Calculated properties

Compound & Case & Method & Remark & Apparent activation energy relative to the gas-phase reactant [eV] \\
\hline
adsorbed HCHO → adsorbed CH$_2$ + adsorbed O on Ru(0001) bearing 3.1 Me-amd ligands per nm² & 1.59 nm² cell, Me-amd: N,N'-dimethylacetamidinate & RPBE//rev-vdW-DF2 & any barrier to entering the layer is left out & 1.04 \\